DFT results

r²SCAN on HSE06 geometries predicts that Cu on Si's site in 3C-SiC [F-43m] (3C polytype, charge 0, spin 3/2, about Td symmetry, nucleus: C with 3 Si at 1.86 Å and 1 Cu at 2.01 Å, 2.01 Å from the atom with the most spin, mean of 4 alike) has a site spin magnetisation (Voronoi-cell integration) of 0.382 electrons.
r²SCAN+rVV10 on r²SCAN geometries gives amorphous CaMgSi2O6 with one added Mo atom (electron chemical potential at midgap) (remark: not checked against measurements; a learned potential made the glass; a higher charge may be more stable) a charge state with the lowest formation energy of 3 e.
ωB97M-V/SMD//B3LYP-D4 gives the second transition state in the aqueous cleavage of the Ti-N bond of Ti(OH)3-NH2 (a cluster model of the oxidised surface of a nitride of Ti) by HO2⁻ (keeping its O-O bond) (3 further explicit waters, etchant at 1 mol/L, a path on which the metal first binds the new group; at this point: Ti-N breaks) a Ti-N Wiberg bond order (bond to the leaving group) of 0.05.
r²SCAN on HSE06 geometries gives La on Hf's site next to Ta on Hf's site in HfZrO4 [Pc] (polar orthorhombic phase, Hf and Zr in alternate (001) planes, charge +1, spin 1/2, about C1 symmetry, nucleus: Ta with 7 O at 1.87 to 2.27 Å, part of the defect, 3.75 Å from the atom with the most spin) (remark: transition-metal guests' couplings missed their lab check; a lower, rearranged state exists; the isotropic part lacks core polarization; in a test radical the isotropic part was over 25% off the all-electron value) a dipolar hyperfine coupling constant of ¹⁸¹Ta (T in A∥ = a_iso + 2T) of -0.14 MHz.
HSE06 ΔSCF on r²SCAN geometries gives the gallium–nitrogen complex (Ga_Al–N_i) in AlN (charge +3, atom: Ga with 3 N at 1.86 to 1.87 Å, part of the defect) (remark: such values missed their lab check, which had only other elements) a Ga 2p BE shift referenced to the gallium-on-aluminum defect with charge 0 of 2.39 eV.
rev-vdW-DF2 gives an ordered monolayer of the carboxylic acid C13H10O2 (R-COOH → RCOO* + ½ H2, R = biphenyl-4-yl) on clean Ir(111) (4.49 molecules/nm², 2 per cell) (remark: this kind of calculation missed its lab check; such changes were mostly too negative) a change in work function after coating (Δφ) of -2.47 eV.
rev-vdW-DF2 gives the reaction MoF5* + SiI3* → MoF4* + SiFI3* on Si-terminated Mo5Si3(110) a Mo-F separation at the saddle point for the dissociating bond of 2.03 Å, a F–Si distance in the transition state, forming bond of 2.28 Å, a TS imaginary mode frequency with a frozen slab (absolute value) of 147 cm⁻¹, a Bader charge on the adsorbate in the transition state (net) of -1.18 e and a ZPE difference between transition state and initial state of -0.04 eV.
DFT (r2SCAN) gives zinc diffusion by exchange with a vacancy in Os [P6_3/mmc, hexagonal] (Os-site substitutional–vacancy pair, vacancy also on the Os site) a net Bader charge of the Zn atom in the transition state of 0.41 e, a μ(Zn) at the transition state of 0 μ_B, a defect relaxation volume in the saddle-point configuration of -1.2 Å^3 and a shortest Zn–Os separation in the transition-state geometry of 2.61 Å.
rev-vdW-DF2 predicts that the fluorine atom adsorbed on the (100) surface of molybdenum (1.3 fluorine atoms per square nanometre, energetically most favourable site) has a largest shift in a host atom's position of 0.10 Å and a host deformation energy of 0.07 eV.
DFT (r2SCAN) gives a free-standing 0.59 nm diameter [111] nanowire of Mo3Si [Pm-3n] (16 atoms per repeat, as Mo12Si4) (remark: magnetic here, unlike the bulk, perhaps spuriously; functionals differ widely on its moments) a smearing-broadened DOS(EF) for an in-gap Fermi level of 0.0188 states/(eV atom).
r²SCAN on HSE06 geometries gives the phosphorus–vacancy complex (P_In–V_In) in InP (charge 0, spin 1/2, about Cs symmetry, nucleus: In with 4 P at 2.51 to 2.73 Å, 6.27 Å from the atom with the most spin, mean of 2 alike) (remark: a lower, rearranged state exists; the isotropic part lacks core polarization; in a test radical the isotropic part was over 25% off the all-electron value) a Fermi contact hyperfine parameter a of ¹¹⁵In of 55.7 MHz and an anisotropic ¹¹⁵In hyperfine interaction constant b (A∥ = a + 2b) of 4.30 MHz.
HSE06//r²SCAN+rVV10 gives a rearranged form of bare β-Si3N4(0001), after adsorbing 0.7 HF per nm² (1.50 nm² cell) an Ev of the slab's upper half relative to E_vac of -6.81 eV and a CBM of the slab's upper half vs. vacuum of -2.68 eV.
LAK ΔSCF on r²SCAN geometries predicts that an O atom (bonded to 3 Zr at 2.07 to 2.23 Å; 0.6 Å from the defect's centre; 4.5 Å into the amorphous ZrO2 from the electrode's outer plane) at an O vacancy (3.9 Å into the amorphous ZrO2 from the electrode's outer plane) in a stack of TiN(001)/a-ZrO2/TiN(001) stack with 5.2 extra O atoms per nm² (remark: atoms' shifts narrowly missed their lab check; one small model of the interface; includes a wider rearrangement of the stack; atoms move off their sites; the defect has rebonded away from its first site; the oxide's binding energies are probably too high) has an O 1s XPS peak position in binding energy (EF = 0, calibrated to one measured peak) of 530.36 eV.
DFT (r2SCAN) gives a Zn atom (bonded to 4 O; 3.20 Å from the defect) at an O vacancy (charge +2; the missing O was bonded to 1 In, 1 Ga and 1 Zn; nearest metals In at 2.2 Å, Ga at 2.3 Å, Zn at 2.4 Å, Zn at 3.2 Å and Zn at 3.3 Å) in amorphous 1:1:2 indium-gallium-zinc oxide (remark: not checked against measurements; a learned potential made the glass; without the cell's charged background, about 0.2 eV higher per unit of positive charge; with the core hole its sign may differ) a Zn 1s binding energy shift without final-state effects, relative to the Zn average in the defect-free film of 0.43 eV and an initial-state contribution to the Zn 1s binding energy shift, referenced to the same atom with no defect present of 0.20 eV.
RPBE//rev-vdW-DF2 predicts that the reaction Rh(cod)(Cp)* + H* → Rh(cod)* + CpH* on Rh(100) (cod: 1,5-cyclooctadiene) (remark: the path may rise further; only an estimate, as no saddle converged) has a barrier height from the separately adsorbed reactants of 0.20 eV.
r²SCAN+rVV10 gives Ca on Mg's site in MgZnSe2 [P-4m2] (an ordered alloy) a calcium Bader net charge at a total defect charge of 0 of 1.48 e.